Relaxed structures from a DFT study of these cases:
- a 2-atom Mn cluster on α-cristobalite SiO2(101) with 2.4 OSiMe3 and 2.4 OH per nm²
- a single Mn adatom on α-cristobalite SiO2(101) with 2.4 OSiMe3 and 2.4 OH per nm²
- a 3-atom Mn cluster on α-cristobalite SiO2(101) with 2.4 OSiMe3 and 2.4 OH per nm²
- a 4-atom Mn cluster on α-cristobalite SiO2(101) with 2.4 OSiMe3 and 2.4 OH per nm²
- a 5-atom Mn cluster on α-cristobalite SiO2(101) with 2.4 OSiMe3 and 2.4 OH per nm²
- a 6-atom Mn cluster on α-cristobalite SiO2(101) with 2.4 OSiMe3 and 2.4 OH per nm²

They can include metastable forms and reference structures, such as a clean host or a free molecule. Learned potentials proposed many of the starting structures, and made any amorphous part.

A slab (C12H48Mn4O64Si36, net moment 20 μB), relaxed in r2SCAN+rVV10 with the first 40 atoms held:
164
Lattice="12.8567 0 0 -2.0524 12.6918 0 0 0 30.6" pbc="T T F"
H 7.08 2.814 2
H 3.353 5.987 2
H -0.375 9.16 2
H 8.755 12.333 2
H 1.73 0.184 2.474
H 10.859 3.357 2.474
H 7.132 6.53 2.474
H 3.405 9.703 2.474
O 5.86 1.102 3.332
O 2.133 4.275 3.332
O 11.262 7.448 3.332
O 7.535 10.621 3.332
Si 6.589 2.542 3.355
Si 2.862 5.715 3.355
Si -0.866 8.888 3.355
Si 8.264 12.061 3.355
Si 2.254 0.294 3.843
O 9.266 0.518 3.774
Si 11.383 3.467 3.843
O 5.539 3.691 3.774
Si 7.656 6.64 3.843
O 1.812 6.864 3.774
Si 3.929 9.813 3.843
O 10.942 10.037 3.774
O 0 2.816 3.898
O 9.129 5.989 3.898
O 5.402 9.162 3.898
O 1.675 12.335 3.898
Si 5.232 0.017 4.345
O 2.383 1.84 4.29
Si 1.505 3.19 4.345
O 11.512 5.013 4.29
Si 10.634 6.363 4.345
O 7.785 8.186 4.29
Si 6.907 9.536 4.345
O 4.058 11.358 4.29
O 7.806 2.577 4.414
O 4.078 5.75 4.414
O 0.351 8.923 4.414
O 9.48 12.096 4.414
Si 9.103 1.723 4.834
Si 5.377 4.892 4.848
Si 1.649 8.069 4.841
O 10.411 2.671 4.867
O 6.682 5.845 4.866
O 2.957 9.016 4.866
Si 10.778 11.235 4.854
O -0.774 12.19 4.866
O 5.276 0.637 5.835
O 1.531 3.803 5.848
O 10.672 6.996 5.831
O 6.932 10.152 5.846
O 8.876 1.123 6.307
O 5.187 4.297 6.337
O 1.43 7.488 6.327
O 10.586 10.64 6.345
O 9.592 5.077 7.229
O 2.109 11.418 7.243
Si 4.831 0.196 7.32
O 0.475 1.895 7.288
Si 10.239 6.558 7.322
O 5.866 8.234 7.263
Si 6.501 9.719 7.342
Si 1.115 3.377 7.351
O 11.09 0.569 7.643
Si 9.596 1.161 7.746
O 3.625 6.938 7.685
O 7.367 3.768 7.764
Si 5.856 4.331 7.809
Si 2.13 7.533 7.778
O -0.115 10.099 7.794
Si -1.622 10.675 7.829
O 3.726 1.231 7.877
O 9.133 7.582 7.899
O 5.391 10.732 7.941
O 0.014 4.396 7.954
O 6.104 0.245 8.307
Si 12.543 0.887 8.282
O 9.694 2.673 8.319
O 2.395 3.434 8.334
Si 8.875 4.064 8.271
O 11.521 6.605 8.298
Si 5.097 7.235 8.28
O 7.763 9.767 8.343
Si 1.384 10.43 8.307
O 5.909 5.843 8.393
O 2.208 9.038 8.373
O -1.551 12.191 8.398
O 8.72 0.249 8.734
O 4.98 3.399 8.789
O 1.266 6.609 8.769
O 10.34 9.761 8.813
Si 5.308 12.075 8.846
Si 3.625 2.518 8.85
Si -0.091 5.738 8.854
Si 8.994 8.867 8.879
O 12.436 1.497 9.781
O 8.937 4.658 9.779
O 5.047 7.842 9.784
O 1.423 11.062 9.801
H 12.059 2.375 9.889
H 4.65 8.709 9.914
H 1.078 11.951 9.932
H 8.42 5.444 9.977
O 3.377 1.991 10.349
O -0.305 5.362 10.403
O 8.728 8.362 10.374
O 5.129 11.714 10.401
H 7.585 2.184 10.574
H -0.032 8.445 10.569
H 5.912 1.724 10.906
H 11.112 8.136 10.868
H 3.747 4.965 11.15
H 6.711 6.105 11.125
H 6.374 9.896 11.239
H 9.852 0.619 11.284
C 6.925 1.717 11.311
C -0.748 8.056 11.3
H 0.864 3.533 11.426
H 5.158 4.055 11.692
Si 5.447 12.685 11.729
Si -0.279 6.321 11.77
H 2.148 6.775 11.785
Si 7.999 8.108 11.841
Si 3.147 2.654 11.863
C 4.103 4.254 11.9
C 7.397 6.347 11.942
H 0.831 1.876 12.03
H 8.189 5.596 11.988
C 9.333 0.056 12.064
C 1.322 2.846 12.139
C 6.544 9.237 12.089
H 7.744 11.763 12.128
H 6.94 2.351 12.206
H -0.705 8.718 12.168
H 5.63 8.661 12.249
H 10.394 5.432 12.472
C 1.423 6.4 12.511
H 4.041 4.748 12.874
H 1.778 5.441 12.883
C 11.389 5.466 12.926
H 6.822 6.244 12.868
H 3.458 11.778 12.87
H 3.403 0.456 12.969
H 9.512 0.569 13.016
H 6.707 9.861 12.968
H 4.88 1.409 13.147
C 3.792 1.464 13.135
H 1.123 3.214 13.149
H 11.727 4.436 13.074
H 9.595 9.488 13.126
C 4.499 11.95 13.148
H 10.099 7.797 13.161
C 9.236 8.457 13.186
H 1.41 7.101 13.351
H 4.921 10.995 13.461
H 11.311 5.943 13.905
H 4.512 12.624 14.009
H 3.464 1.779 14.13
Mn 8.966 3.554 14.215
H 8.746 8.331 14.156
Mn 6.407 3.812 15.155
Mn 8.059 1.936 16.238
Mn 8.512 4.583 16.71

A slab (C12H48Mn4O64Si36, net moment 10 μB), relaxed in r2SCAN+rVV10 with the first 40 atoms held:
164
Lattice="12.8567 0 0 -2.0524 12.6918 0 0 0 30.6" pbc="T T F"
H 7.08 2.814 2
H 3.353 5.987 2
H -0.375 9.16 2
H 8.755 12.333 2
H 1.73 0.184 2.474
H 10.859 3.357 2.474
H 7.132 6.53 2.474
H 3.405 9.703 2.474
O 5.86 1.102 3.332
O 2.133 4.275 3.332
O 11.262 7.448 3.332
O 7.535 10.621 3.332
Si 6.589 2.542 3.355
Si 2.862 5.715 3.355
Si -0.866 8.888 3.355
Si 8.264 12.061 3.355
Si 2.254 0.294 3.843
O 9.266 0.518 3.774
Si 11.383 3.467 3.843
O 5.539 3.691 3.774
Si 7.656 6.64 3.843
O 1.812 6.864 3.774
Si 3.929 9.813 3.843
O 10.942 10.037 3.774
O 0 2.816 3.898
O 9.129 5.989 3.898
O 5.402 9.162 3.898
O 1.675 12.335 3.898
Si 5.232 0.017 4.345
O 2.383 1.84 4.29
Si 1.505 3.19 4.345
O 11.512 5.013 4.29
Si 10.634 6.363 4.345
O 7.785 8.186 4.29
Si 6.907 9.536 4.345
O 4.058 11.358 4.29
O 7.806 2.577 4.414
O 4.078 5.75 4.414
O 0.351 8.923 4.414
O 9.48 12.096 4.414
Si 9.104 1.722 4.835
Si 5.376 4.892 4.848
Si 1.649 8.069 4.84
O 10.41 2.671 4.866
O 6.681 5.845 4.866
O 2.957 9.016 4.865
Si 10.778 11.235 4.855
O -0.774 12.19 4.865
O 5.28 0.63 5.838
O 1.519 3.802 5.85
O 10.673 7.001 5.828
O 6.942 10.15 5.845
O 8.88 1.123 6.311
O 5.177 4.297 6.335
O 1.429 7.49 6.325
O 10.586 10.642 6.346
O 9.598 5.074 7.223
O 2.111 11.41 7.247
Si 4.833 0.189 7.324
O 0.483 1.888 7.301
Si 10.242 6.556 7.317
O 5.872 8.228 7.257
Si 6.507 9.712 7.338
Si 1.116 3.373 7.357
O 11.09 0.576 7.661
O 7.368 3.765 7.735
O 3.63 6.939 7.678
Si 9.594 1.166 7.753
Si 5.858 4.328 7.8
Si 2.132 7.527 7.775
O -0.116 10.097 7.799
Si -1.625 10.672 7.832
O 3.73 1.226 7.88
O 9.134 7.575 7.896
O 5.395 10.73 7.923
O 0.011 4.378 7.982
O 6.101 0.233 8.32
Si 12.546 0.885 8.296
O 9.682 2.676 8.331
O 2.406 3.436 8.325
Si 8.867 4.069 8.262
O 11.527 6.601 8.287
Si 5.102 7.231 8.274
O 7.762 9.76 8.348
Si 1.384 10.424 8.311
O 5.912 5.838 8.388
O 2.202 9.03 8.382
O -1.555 12.185 8.408
O 8.718 0.25 8.74
Si 3.634 2.519 8.846
O 4.993 3.393 8.787
O 1.274 6.591 8.756
O 10.336 9.757 8.813
Si 5.313 12.062 8.84
Si -0.093 5.736 8.862
Si 8.994 8.858 8.879
O 12.448 1.49 9.798
O 8.902 4.67 9.767
O 5.05 7.839 9.778
O 1.424 11.063 9.804
H 12.073 2.368 9.914
H 8.452 5.503 9.939
H 4.661 8.709 9.907
H 1.065 11.948 9.927
O 3.388 1.999 10.346
O -0.314 5.406 10.421
O 8.724 8.336 10.367
H 0.058 8.504 10.396
O 5.146 11.669 10.39
H 7.655 2.137 10.692
H 11.223 8.221 10.814
H 5.967 1.699 10.968
C -0.612 8.153 11.185
H 9.901 0.275 11.312
H 3.95 4.929 11.264
C 6.971 1.655 11.395
H 0.953 3.644 11.406
H 2.314 6.775 11.423
H 6.397 9.857 11.406
H 6.953 6.019 11.509
Si -0.122 6.441 11.724
Si 5.448 12.597 11.745
H 5.285 3.907 11.794
Si 3.18 2.641 11.87
Si 8.138 8.144 11.905
H 0.822 2.006 12.048
C 4.243 4.166 11.989
H -0.511 8.858 12.018
C 1.37 2.947 12.134
H 8.595 5.662 12.085
H 5.698 8.418 12.143
C 7.751 6.344 12.185
C 6.557 9.091 12.164
C 7.263 12.604 12.16
H 6.98 2.25 12.313
C 1.656 6.521 12.257
H 7.647 11.624 12.444
H 2.013 5.598 12.711
H 3.304 0.373 12.834
H 10.623 5.734 12.816
H 3.39 11.731 12.8
H 9.707 9.801 12.856
H 9.492 0.595 12.997
H 4.189 4.618 12.983
H 1.754 7.32 13.004
C 3.717 1.352 13.099
H 1.194 3.352 13.134
C 11.679 5.748 13.088
H 10.321 8.17 13.118
C 9.417 8.776 13.102
H 6.584 9.579 13.141
C 4.437 11.815 13.103
H 4.801 1.261 13.17
H 7.358 6.23 13.2
H 11.978 4.721 13.307
H 4.811 10.815 13.329
H 11.786 6.331 14.007
H 4.5 12.422 14.016
H 3.335 1.604 14.093
H 8.999 8.782 14.113
Mn 0.795 10.275 14.289
Mn 3.104 9.09 15.141
Mn 2.597 11.71 15.814
Mn 5.841 1.389 16.571

A slab (C12H48Mn4O64Si36, net moment 20 μB), relaxed in r2SCAN+rVV10 with the first 40 atoms held:
164
Lattice="12.8567 0 0 -2.0524 12.6918 0 0 0 30.6" pbc="T T F"
H 7.08 2.814 2
H 3.353 5.987 2
H -0.375 9.16 2
H 8.755 12.333 2
H 1.73 0.184 2.474
H 10.859 3.357 2.474
H 7.132 6.53 2.474
H 3.405 9.703 2.474
O 5.86 1.102 3.332
O 2.133 4.275 3.332
O 11.262 7.448 3.332
O 7.535 10.621 3.332
Si 6.589 2.542 3.355
Si 2.862 5.715 3.355
Si -0.866 8.888 3.355
Si 8.264 12.061 3.355
Si 2.254 0.294 3.843
O 9.266 0.518 3.774
Si 11.383 3.467 3.843
O 5.539 3.691 3.774
Si 7.656 6.64 3.843
O 1.812 6.864 3.774
Si 3.929 9.813 3.843
O 10.942 10.037 3.774
O 0 2.816 3.898
O 9.129 5.989 3.898
O 5.402 9.162 3.898
O 1.675 12.335 3.898
Si 5.232 0.017 4.345
O 2.383 1.84 4.29
Si 1.505 3.19 4.345
O 11.512 5.013 4.29
Si 10.634 6.363 4.345
O 7.785 8.186 4.29
Si 6.907 9.536 4.345
O 4.058 11.358 4.29
O 7.806 2.577 4.414
O 4.078 5.75 4.414
O 0.351 8.923 4.414
O 9.48 12.096 4.414
Si 9.102 1.717 4.841
Si 1.65 8.073 4.822
O 10.41 2.668 4.868
Si 5.378 4.891 4.853
O 6.681 5.846 4.863
O 2.956 9.02 4.866
Si 10.775 11.232 4.851
O -0.778 12.192 4.867
O 5.284 0.66 5.827
O 6.943 10.205 5.817
O 1.476 3.793 5.856
O 10.703 6.955 5.859
O 8.889 1.083 6.308
O 5.198 4.314 6.348
O 1.427 7.465 6.288
O 10.579 10.597 6.323
O 5.872 8.285 7.189
O 1.983 11.508 7.166
Si 4.749 0.262 7.295
O 9.555 5.11 7.282
Si 6.496 9.773 7.304
O 0.359 1.975 7.385
Si 1.053 3.436 7.376
Si 10.226 6.576 7.362
O 3.643 6.958 7.65
Si 2.166 7.588 7.708
O 11.017 0.512 7.799
Si 9.527 1.148 7.785
O 3.697 1.362 7.814
O 7.348 3.788 7.82
Si 5.852 4.386 7.831
O -0.134 10.034 7.796
Si -1.624 10.661 7.803
O 9.144 7.657 7.872
O 5.366 10.783 7.875
O 0.001 4.502 7.993
Si 5.118 7.3 8.229
O 2.292 9.122 8.206
Si 1.363 10.453 8.226
Si 12.511 0.85 8.301
O 9.667 2.672 8.288
O 2.342 3.505 8.337
Si 8.86 4.08 8.325
O 7.756 9.834 8.3
O -1.505 12.207 8.263
O 5.966 0.221 8.355
O 5.917 5.912 8.372
O 11.458 6.616 8.43
O 1.254 6.747 8.723
O 8.575 0.304 8.778
Si 3.587 2.608 8.844
O 4.936 3.496 8.815
O 10.322 9.822 8.833
Si -0.064 5.838 8.898
Si 8.97 8.924 8.867
Si 5.199 12.07 8.852
O 5.044 8.004 9.694
H 4.676 8.894 9.724
O 1.292 11.093 9.708
O 8.926 4.715 9.802
O 12.349 1.365 9.852
H 2.086 11.401 10.152
O 3.275 2.112 10.335
H 0.248 1.691 10.363
H 3.319 6.402 10.444
O 8.618 8.489 10.358
O 4.897 11.591 10.357
H 9.305 4.155 10.539
O -0.018 5.576 10.524
H 0.075 8.506 10.639
H 2.787 4.764 10.834
H 7.709 12.177 10.823
H 1.802 8.684 10.883
H 7.21 5.822 10.978
H 10.445 6.286 11.019
H 7.8 10.425 11.005
Mn 10.611 1.86 11.214
H 6.238 2.448 11.229
C 2.812 5.795 11.192
C 0.898 8.25 11.311
Si 1.091 6.409 11.546
C 7.477 11.341 11.493
H 5.37 3.911 11.684
H 2.773 12.359 11.703
C 7.199 6.479 11.847
Si 8.609 7.681 11.804
Si 5.658 11.376 11.84
Si 3.887 1.961 11.876
C 5.513 2.857 11.938
C 10.279 6.883 11.917
H 6.237 6.995 11.876
H 1.006 12.342 11.932
Mn 11.598 4.259 11.961
H 11.062 7.642 11.985
H 5.228 8.914 11.981
H 3.422 5.821 12.099
C 3.991 0.135 12.23
H 0.707 8.751 12.264
H 8.063 11.485 12.401
C 4.921 9.807 12.525
H 3.828 9.873 12.481
H 7.611 1.04 12.579
H 7.278 5.854 12.744
H 10.327 6.241 12.806
H 5.959 2.811 12.935
C 7.366 0.071 13.02
H 1.686 2.247 12.979
H 2.575 3.771 12.959
C 2.681 2.695 13.082
Mn 9.34 3.282 13.181
H 9.265 9.602 13.248
C 0.676 6.013 13.322
C 8.491 8.833 13.261
H 2.084 12.64 13.296
H 6.346 0.099 13.398
H 7.523 9.322 13.361
H 0.766 4.962 13.608
H -0.302 6.37 13.648
H 5.191 9.674 13.575
Mn 11.695 2.129 13.693
H 1.423 6.564 13.909
H 5.987 12.638 13.873
H 3.021 2.509 14.105
H 8.644 8.224 14.158

A slab (C12H48Mn4O64Si36, net moment 20 μB), relaxed in r2SCAN+rVV10 with the first 40 atoms held:
164
Lattice="12.8567 0 0 -2.0524 12.6918 0 0 0 30.6" pbc="T T F"
H 7.08 2.814 2
H 3.353 5.987 2
H -0.375 9.16 2
H 8.755 12.333 2
H 1.73 0.184 2.474
H 10.859 3.357 2.474
H 7.132 6.53 2.474
H 3.405 9.703 2.474
O 5.86 1.102 3.332
O 2.133 4.275 3.332
O 11.262 7.448 3.332
O 7.535 10.621 3.332
Si 6.589 2.542 3.355
Si 2.862 5.715 3.355
Si -0.866 8.888 3.355
Si 8.264 12.061 3.355
Si 2.254 0.294 3.843
O 9.266 0.518 3.774
Si 11.383 3.467 3.843
O 5.539 3.691 3.774
Si 7.656 6.64 3.843
O 1.812 6.864 3.774
Si 3.929 9.813 3.843
O 10.942 10.037 3.774
O 0 2.816 3.898
O 9.129 5.989 3.898
O 5.402 9.162 3.898
O 1.675 12.335 3.898
Si 5.232 0.017 4.345
O 2.383 1.84 4.29
Si 1.505 3.19 4.345
O 11.512 5.013 4.29
Si 10.634 6.363 4.345
O 7.785 8.186 4.29
Si 6.907 9.536 4.345
O 4.058 11.358 4.29
O 7.806 2.577 4.414
O 4.078 5.75 4.414
O 0.351 8.923 4.414
O 9.48 12.096 4.414
Si 9.106 1.724 4.832
Si 5.376 4.893 4.842
Si 1.647 8.066 4.846
O 10.412 2.672 4.864
O 6.682 5.845 4.865
O 2.955 9.016 4.867
Si 10.777 11.233 4.859
O -0.772 12.185 4.866
O 5.243 0.619 5.848
O 1.575 3.802 5.838
O 10.689 7.003 5.834
O 6.901 10.164 5.841
O 8.896 1.124 6.307
O 5.176 4.292 6.323
O 1.429 7.49 6.337
O 10.585 10.64 6.353
O 9.658 5.023 7.153
O 5.882 8.207 7.24
O 0.627 1.807 7.26
Si 1.206 3.314 7.33
Si 10.289 6.505 7.32
Si 6.518 9.691 7.34
O 2.184 11.366 7.306
Si 4.883 0.163 7.355
O 11.165 0.627 7.595
Si 9.651 1.156 7.729
O 7.411 3.78 7.661
O 3.634 6.928 7.673
Si 5.897 4.316 7.767
Si 2.125 7.476 7.793
O -0.106 10.099 7.774
Si -1.63 10.645 7.841
O 0.06 4.283 7.92
O 3.781 1.147 8.007
O 9.184 7.489 7.965
O 5.428 10.67 8.031
Si 8.902 4.059 8.212
O 6.207 0.229 8.267
Si 12.613 0.883 8.271
O 9.693 2.657 8.337
O 2.498 3.409 8.29
O 11.574 6.49 8.293
Si 5.111 7.213 8.262
O 7.83 9.724 8.266
Si 1.388 10.378 8.306
O 5.925 5.821 8.371
O 2.168 8.972 8.437
O -1.566 12.145 8.447
O 8.83 0.175 8.696
O 5.085 3.342 8.751
O 1.29 6.505 8.763
O 10.371 9.688 8.819
Si 3.707 2.51 8.884
Si -0.052 5.602 8.851
Si 9.007 8.814 8.889
Si 5.387 12.063 8.865
O 12.516 1.545 9.746
O 8.934 4.722 9.691
H 12.206 2.454 9.829
H 8.404 5.51 9.849
O 5.075 7.822 9.764
O 1.378 11.038 9.823
H 4.661 8.677 9.909
H 0.988 11.922 9.908
O 3.471 2.14 10.425
H 8.014 2.203 10.379
O -0.243 5.102 10.365
O 8.629 8.373 10.379
O 5.198 11.822 10.441
H 2.694 5.246 10.626
H -0.419 8.007 10.56
H 10.732 7.598 10.736
H 4.435 4.959 10.764
H 6.343 2.013 10.921
H 6.618 6.062 10.96
H 10.163 0.388 11.086
C 7.387 1.884 11.213
C -1.167 7.597 11.249
H 6.245 9.864 11.215
C 3.477 4.863 11.283
Si 7.772 0.126 11.692
H 0.745 3.119 11.737
Si 3.221 3.086 11.785
Si -0.64 5.902 11.783
C 7.233 6.298 11.832
Si 7.856 8.056 11.819
H 10.091 4.66 11.897
H 8.026 5.556 11.934
C 7.563 12.654 11.929
H 7.594 2.566 12.042
Mn 1.317 10.382 12.042
H 7.888 11.619 12.05
H -1.228 8.3 12.083
C 6.437 9.232 12.081
H 3.525 5.512 12.16
H 1.382 1.583 12.325
H 5.518 8.686 12.306
C 1.508 2.671 12.374
H 1.559 6.789 12.505
C 10.918 4.843 12.585
H 6.581 6.188 12.705
Mn -1.123 11.473 12.676
H 9.922 0.508 12.827
H 11.352 3.873 12.847
H 5.45 3.127 12.869
C 0.811 6.112 12.924
H 6.648 9.887 12.927
H 3.697 12.29 12.983
C 4.485 2.663 13.082
H 4.643 1.585 13.167
H 1.299 5.18 13.204
C 9.05 8.282 13.226
H 9.537 9.261 13.192
C 4.77 12.31 13.203
H 9.83 7.523 13.257
H 1.33 2.974 13.407
H 10.525 5.283 13.504
H 5.039 11.315 13.559
H 0.435 6.579 13.842
H 6.981 0.327 14.02
H 4.147 3.024 14.057
H 8.494 8.228 14.166
Mn 1.05 12.131 14.166
Mn -0.007 9.658 14.376

A slab (C12H48Mn4O64Si36, net moment 10 μB), relaxed in r2SCAN+rVV10 with the first 40 atoms held:
164
Lattice="12.8567 0 0 -2.0524 12.6918 0 0 0 30.6" pbc="T T F"
H 7.08 2.814 2
H 3.353 5.987 2
H -0.375 9.16 2
H 8.755 12.333 2
H 1.73 0.184 2.474
H 10.859 3.357 2.474
H 7.132 6.53 2.474
H 3.405 9.703 2.474
O 5.86 1.102 3.332
O 2.133 4.275 3.332
O 11.262 7.448 3.332
O 7.535 10.621 3.332
Si 6.589 2.542 3.355
Si 2.862 5.715 3.355
Si -0.866 8.888 3.355
Si 8.264 12.061 3.355
Si 2.254 0.294 3.843
O 9.266 0.518 3.774
Si 11.383 3.467 3.843
O 5.539 3.691 3.774
Si 7.656 6.64 3.843
O 1.812 6.864 3.774
Si 3.929 9.813 3.843
O 10.942 10.037 3.774
O 0 2.816 3.898
O 9.129 5.989 3.898
O 5.402 9.162 3.898
O 1.675 12.335 3.898
Si 5.232 0.017 4.345
O 2.383 1.84 4.29
Si 1.505 3.19 4.345
O 11.512 5.013 4.29
Si 10.634 6.363 4.345
O 7.785 8.186 4.29
Si 6.907 9.536 4.345
O 4.058 11.358 4.29
O 7.806 2.577 4.414
O 4.078 5.75 4.414
O 0.351 8.923 4.414
O 9.48 12.096 4.414
Si 9.104 1.725 4.826
Si 5.383 4.894 4.848
Si 1.646 8.064 4.844
O 10.413 2.669 4.867
O 6.682 5.852 4.863
O 2.954 9.014 4.865
Si 10.779 11.232 4.853
O -0.78 12.199 4.868
O 5.252 0.657 5.831
O 10.673 7.026 5.817
O 6.883 10.16 5.844
O 1.543 3.787 5.854
O 8.878 1.114 6.293
O 5.253 4.286 6.338
O 1.426 7.443 6.316
O 10.606 10.616 6.336
O 9.614 5.102 7.194
O 2.109 11.427 7.216
Si 4.823 0.201 7.322
Si 10.226 6.598 7.306
O 5.81 8.284 7.313
O 0.479 1.92 7.358
Si 1.131 3.401 7.364
Si 6.47 9.757 7.36
O 11.098 0.558 7.635
Si 9.607 1.177 7.721
O 3.61 6.887 7.702
Si 5.91 4.369 7.817
Si 2.128 7.516 7.769
O -0.085 10.071 7.805
Si -1.593 10.626 7.817
O 3.719 1.23 7.926
O 7.422 3.806 7.869
O 0.028 4.426 7.935
O 9.125 7.614 7.888
O 5.399 10.788 8.002
Si 12.554 0.84 8.25
O 6.103 0.29 8.296
O 9.771 2.696 8.251
Si 8.953 4.097 8.275
O 11.509 6.62 8.284
Si 5.066 7.249 8.316
O 2.251 9.032 8.294
O 7.78 9.821 8.293
Si 1.424 10.432 8.314
O 2.409 3.453 8.351
O 5.925 5.881 8.369
O -1.535 12.161 8.361
O 8.727 0.308 8.732
Si 3.664 2.557 8.841
O 5.019 3.41 8.76
Si -0.108 5.757 8.849
O 1.243 6.636 8.797
O 10.344 9.759 8.812
Si 8.968 8.896 8.875
Si 5.306 12.145 8.881
O 12.459 1.317 9.837
O 9.041 4.728 9.767
O 5.004 7.809 9.827
O 1.499 11.083 9.765
H 12.083 2.18 10.052
H 9.917 4.901 10.129
H 4.385 8.504 10.099
H 7.776 2.309 10.334
O 3.446 2.098 10.4
O -0.399 5.309 10.373
H -0.417 8.336 10.424
O 8.646 8.438 10.364
H 3.269 5.246 10.462
O 5.128 11.917 10.461
H 10.773 7.852 10.738
H 6.124 2.065 10.882
Mn 0.952 12.636 10.934
H 9.983 0.504 11.019
H 4.89 4.747 10.97
H 6.649 6.214 11.048
C 7.17 1.991 11.184
C -1.093 7.921 11.179
H 6.289 9.949 11.164
C 3.844 4.798 11.277
H 0.802 3.48 11.408
Mn -1.789 12.451 11.357
Mn 2.157 10.198 11.611
Si 7.628 0.258 11.704
Si 3.237 3.116 11.772
Si -0.475 6.279 11.755
H 1.895 6.965 11.834
Si 7.905 8.176 11.831
C 9.479 0.211 11.943
H 8.101 5.684 11.89
C 7.299 6.421 11.898
H 7.345 2.714 11.985
H -1.131 8.646 11.992
H 3.792 5.482 12.127
C 6.492 9.365 12.06
C 1.427 3.045 12.19
H 7.803 11.92 12.229
H 5.568 8.842 12.317
H 1.148 1.997 12.354
H 10.216 5.298 12.512
C 1.181 6.543 12.547
H 9.774 0.917 12.726
H 0.644 9.809 12.676
H 6.712 6.281 12.811
C 11.238 5.353 12.895
H 6.714 10.062 12.87
Mn -0.015 11.411 12.95
H 5.282 2.44 13.025
H 11.598 4.33 13.037
H 1.623 5.658 12.998
H 1.224 3.573 13.124
H 9.596 9.486 13.083
H 3.596 12.475 13.098
C 4.211 2.48 13.214
H 9.934 7.76 13.243
C 9.136 8.499 13.191
C 4.68 12.431 13.241
H 1.045 7.295 13.33
H 3.874 1.489 13.524
H 4.931 11.408 13.525
H 11.19 5.823 13.88
H 4.046 3.17 14.049
H 6.994 0.399 14.074
H 8.606 8.484 14.148
